At the harmonic transition-state theory on r2SCAN+rVV10//rev-vdW-DF2 level, breakdown of CH2OH already adsorbed on ruthenium (10-15) into CH2* and OH* (remark: the same calculation in rev-vdW-DF2 missed its lab check on barriers) shows a decadic logarithm of the forward rate coefficient in s⁻¹ at 200 °C of 8.0, a decadic logarithm of the forward rate coefficient in s⁻¹ at 300 °C of 9.0, a decadic logarithm of the forward rate coefficient in s⁻¹ at 400 °C of 9.7 and a log10 kb (s⁻¹ per site, unit coverages) at 300 °C of -2.5.